## HfRuRhAl in F-43m
LDA results
energy of formation: -0.94 eV per atom

## NbW3RuC5 in P3m1
PBEsol results
energy of formation: -0.09 eV per atom

## In3AlP2As2 in C2
PBEsol results
volume: 25.3 Å³ per atom

## AuAlTe2 in R-3m
AM05 results
energy of formation: -0.08 eV per atom

## CaAuCuSi2 in F222
HSE06 results
calculated band gap: 0.00 eV

## Hf2GeS4Se2 in Cm
HSE06+D3(BJ) results
remark: without LO-TO splitting
top optical phonon: 369 cm⁻¹

## Cd3HgS2Se2 in R3m, (10-10) biaxial strain, ε∥ = +3%, ε⊥ = 0
optB88-vdW results
energy relative to the unstrained cell: 16.53 meV/atom
mean in-plane stress, positive in tension: 2.898 GPa

## ordered Cd0.4Zn0.6Te in I-4m2
LDA results
calculated band gap: 0.99 eV
lab value: Cd0.4Zn0.6Te (alloy, zinc blende, F-43m): optical gap 1.7 eV (film, direct; thermally evaporated, annealed at 400 C in Ar, UV-VIS-NIR spectroscopy)

## VW in Fd-3m
HISS+SOC results
density of states within about 0.2 eV of the Fermi level: 0.811 states/eV per atom
mean Fermi velocity: 5.359 10⁵ m/s

## Sn3C in R-3m
HSE06 results
remark: doubtful
mean Fermi velocity: 10.82 10⁵ m/s

## Ge2Sn2S3Te in Amm2
HSE06 results
calculated band gap: 0.89 eV

## Sc2SbSe in R3m
mBEEF results
density of states within about 0.2 eV of the Fermi level: 0.651 states/eV per atom
mean Fermi velocity: 2.958 10⁵ m/s

## P2O in Pnma
HSE06+D3(BJ) results
volume: 13.9 Å³ per atom

## Ti2PtRuSi2 in Pmn21
WC results
remark: doubtful: it includes the strain energy of another functional's geometry
energy of formation: -0.95 eV per atom

## Al3NPAs in P3m1
PBEsol results
elastic constant C44: 38.17 GPa
Poisson's ratio (Hill average): 0.320
Vickers hardness (empirical estimate): 5.776 GPa
longitudinal speed of sound in a polycrystal: 6.747 km/s
transverse speed of sound in a polycrystal: 3.474 km/s
elastic Debye temperature: 445.8 K

## InAl3P2Sb2 in Cmm2
PBEsol results
bulk modulus: 63 GPa

## K2Li2SeTe in P4mm, -2.4% uniaxial strain along [110]
LDA results
static permittivity: 8.1

## ScInS3 in Cmc21
SCAN+rVV10 results
energy of formation: -1.48 eV per atom

## Zr2V2CN3 in Cmmm
LDA results
density of states within about 0.2 eV of the Fermi level: 0.540 states/eV per atom

## NbNi2Si3 in P-4m2
SevenNet-l3i5 (machine-learned potential) results
energy of formation: -0.40 eV per atom

## Ba2Co3IrCu2 in Pm
r²SCAN results
density of states within about 0.4 eV of the Fermi level: 0.599 states/eV per atom
spin polarisation near the Fermi level: -28.75 %
highest zone-centre vibration of the computed cell: 274.0 cm⁻¹
largest spin moment on one atom: 1.802 μB
energy of mixing from BaIr2Cu and BaCo2Cu in the R3m structure: -40.86 meV/atom

## Ti3CuN in P63/mmc, at the lattice parameters of Ti3AuN
PBEsol results
density of states within about 0.2 eV of the Fermi level: 0.864 states/eV per atom

## L10 NiFe, +2.4% shear deformation between [001] and [100]
HSE06 results
remark: doubtful: it relaxed to a cell whose proportions differ from the given one's by over 8%
lowest optical phonon at the zone centre (negative if imaginary): 217.1 cm⁻¹

## Ta2Nb2CN in P3m1, under biaxial strain of +2% in the (11-20) plane
HSE12s+SOC results
density of states within about 0.2 eV of the Fermi level: 0.337 states/eV per atom
energy relative to the unstrained cell: 17.80 meV/atom
mean in-plane stress, positive in tension: 10.40 GPa

## TaIr2Ni in P4/mmm
r²SCAN results
energy of formation: -0.57 eV per atom

## Ga3Al2AsSb4 in Imm2, +1.5% uniaxial strain along [010], other dimensions held
PBEsol results
remark: without LO-TO splitting
top optical phonon: 333 cm⁻¹

## CsYIn2I4Br2 in P1, -1% uniaxial strain along [001]
LDA results
energy relative to the unstrained cell: 0.166 meV/atom
uniaxial stress, positive in tension: -0.054 GPa

## Ag2La2ON3 in Pm
HSE06 results
energy of formation: -0.40 eV per atom

## Li2ReBr6 in R-3
BEEF-vdW results
remark: not the ground state
largest spin moment on one atom: 2.353 μB

## CaB2C2 in I4/mcm
PBEsol results
mean lattice thermal conductivity at 300 K: 32.07 W/(m K)
lattice thermal conductivity across the c axis at 300 K: 41.14 W/(m K)
lattice thermal conductivity along the c axis at 300 K: 13.93 W/(m K)
mean lattice thermal conductivity at 300 K with a single isotope of each element: 35.47 W/(m K)

## ZrNi5 in Cmmm, +1.6% uniaxial strain along [010]
PET-OMAD-S (machine-learned potential) results
energy relative to the unstrained cell: 1.411 meV/atom
uniaxial stress, positive in tension: 2.403 GPa

## CdO in F-43m
r²SCAN results
remark: doubtful: so small a gap may close between the k-points
calculated band gap: 0.04 eV
lab value: CdO (phase not stated): band gap 0.84 eV (indirect)